1. Al3B2As5 [R3m]: r2SCAN meta-GGA density 4.131 g/cm³, mean distance to the nearest neighbour 2.242 Å, lattice constant a 3.766 Å, lattice constant c 46.86 Å, mean distance from the Al site to its 4 nearest neighbours 2.391 Å